{"compound": "amorphous In-Ga oxide (In:Ga = 1:2)", "system": "Ga atom (bonded to 4 O; 1.78 Å from the defect) at an O vacancy with one H 3.4 Å away (charge +1; as H on metal; the missing O was bonded to 1 In and 3 Ga; the metals nearest to the vacant site are Ga at 1.8 Å, Ga at 2.0 Å, Ga at 2.2 Å, In at 2.7 Å and Ga at 3.3 Å)", "method": "LAK on r2SCAN geometries", "remark": "such values missed their lab check; a learned potential made the glass", "gallium-71 quadrupolar coupling C_Q [MHz]": 29.3}
{"compound": "amorphous gallium zinc oxide with an atomic Ga:Zn ratio of 2:1", "system": "Ga atom (bonded to 4 O at 1.84 to 1.88 Å), pristine, quenched model 5", "method": "r²SCAN", "remark": "such values missed their lab check; a learned potential made the glass", "gallium-71 quadrupolar coupling C_Q [MHz]": 33.0, "quadrupolar asymmetry": 0.14}
{"compound": "amorphous gallium zinc oxide with an atomic Ga:Zn ratio of 5:1", "system": "Ga atom (bonded to 4 O; 2.79 Å from the defect) at an O vacancy holding two H (charge +2; as one H on metal and a hydroxyl; the missing O was bonded to 3 Ga; nearest metals Ga at 1.9 Å, Ga at 2.0 Å, Ga at 2.1 Å, Zn at 3.0 Å and Ga at 3.1 Å)", "method": "HSE06 on r2SCAN geometries", "remark": "such values missed their lab check; a learned potential made the glass", "gallium-71 quadrupolar coupling C_Q [MHz]": 14.7}
{"compound": "amorphous gallium zinc oxide with an atomic Ga:Zn ratio of 1:1", "system": "Ga atom (bonded to 4 O at 1.83 to 1.87 Å), pristine, quenched model 8", "method": "r²SCAN", "remark": "such values missed their lab check; a learned potential made the glass", "gallium-71 quadrupolar coupling C_Q [MHz]": 19.5, "quadrupolar asymmetry": 0.15}
{"compound": "a-InGaZnO (In:Ga:Zn = 1:4:1)", "system": "Ga atom (bonded to 5 O at 1.82 to 2.27 Å), pristine, quenched model 4", "method": "r²SCAN", "remark": "such values missed their lab check; a learned potential made the glass", "gallium-71 quadrupolar coupling C_Q [MHz]": -20.4, "quadrupolar asymmetry": 0.64}
{"compound": "amorphous indium gallium oxide with an atomic In:Ga ratio of 1:5", "system": "Ga atom (bonded to 5 O at 1.87 to 2.12 Å), pristine, quenched model 7", "method": "HSE06 on r2SCAN geometries", "remark": "such values missed their lab check; a learned potential made the glass", "gallium-71 quadrupolar coupling C_Q [MHz]": 23.7}
{"compound": "a-InGaZnO (In:Ga:Zn = 2:3:1)", "system": "Ga atom (bonded to 5 O; 3.77 Å from the defect) at an O vacancy holding one H (charge +1; as H on metal; the missing O was bonded to 1 In and 2 Ga; nearest metals Ga at 1.8 Å, In at 2.2 Å, Ga at 2.5 Å, Ga at 3.4 Å and Ga at 3.8 Å)", "method": "LAK on r2SCAN geometries", "remark": "such values missed their lab check; a learned potential made the glass", "gallium-71 quadrupolar coupling C_Q [MHz]": -35.3}
{"compound": "amorphous gallium zinc oxide with an atomic Ga:Zn ratio of 1:5", "system": "Ga atom (bonded to 4 O; 3.69 Å from the defect) at an O vacancy holding two H (charge 0; as two H on metals; the missing O was bonded to 1 Ga and 3 Zn; nearest metals Zn at 1.6 Å, Ga at 2.0 Å, Zn at 2.2 Å, Zn at 2.3 Å and Ga at 3.3 Å)", "method": "LAK on r2SCAN geometries", "remark": "such values missed their lab check; a learned potential made the glass", "gallium-71 quadrupolar coupling C_Q [MHz]": 16.3}
{"compound": "am-Ga2O3", "system": "Ga atom (bonded to 5 O; 3.58 Å from the defect) at interstitial H (charge -1; as H on metal; nearest metals Ga at 1.5 Å, Ga at 2.6 Å, Ga at 3.4 Å, Ga at 3.4 Å and Ga at 3.5 Å)", "method": "LAK on r2SCAN geometries", "remark": "such values missed their lab check; a learned potential made the glass; usually not the lowest form at this charge", "gallium-71 quadrupolar coupling C_Q [MHz]": -9.2}
{"compound": "amorphous gallium zinc oxide with an atomic Ga:Zn ratio of 1:2", "system": "Ga atom (bonded to 4 O; 2.10 Å from the defect) at an O vacancy (charge +2; the missing O was bonded to 1 Ga and 3 Zn; nearest metals Ga at 2.1 Å, Zn at 2.3 Å, Zn at 2.4 Å, Zn at 2.5 Å and Zn at 3.2 Å)", "method": "HSE06 on r2SCAN geometries", "remark": "such values missed their lab check; a learned potential made the glass", "gallium-71 quadrupolar coupling C_Q [MHz]": 30.5}
{"compound": "a-InGaZnO (In:Ga:Zn = 1:2:1)", "system": "Ga atom (bonded to 4 O at 1.81 to 1.89 Å), pristine, quenched model 7", "method": "r²SCAN", "remark": "such values missed their lab check; a learned potential made the glass", "gallium-71 quadrupolar coupling C_Q [MHz]": 19.5, "quadrupolar asymmetry": 0.64}